DFT results

compound & symmetry & functional & remark & E_mix (ref. CaSb2O6 and CaAs2O6, both P-31m) [meV/atom] \\
\hline
trigonal CaSbAsO6 & P312, No. 149 & DFT (PBE) & doubtful: it includes the strain energy of another functional's geometry & 16.42 \\